crystal  symmetry  method  atomic volume [A^3/atom]
Hg₆S₅Te  C2  PET-OMat-S+D3(BJ) (machine-learned potential)  27.3